Simulation summary

Calculations on the reaction SiH2F2* → SiHF2* + H* on Mo(321) with RPBE//rev-vdW-DF2 (remark: not checked against measurements) yield a reaction energy (each species adsorbed separately) of -0.78 eV.